Computed values

compound	case	method	remark	energy of the initial state relative to the neutral dangling bond alone, H2 in the gas and an electron at the conduction edge of GaAs [eV]
an As dangling bond (backed by two Ga) near the interface of Al2O3 on As-terminated GaAs(001)	0.7 Å into the GaAs from interface 1, the upper As-terminated (001) face of GaAs against Al2O3, total charge -1, reaction: As-H + H in a bond of the channel → bare As + H2	HSE06	one path at one site in one model; the bonds that change differ from those named; the H2 is bound to the site; an end point may not be fully relaxed; not checked against measurements	-1.53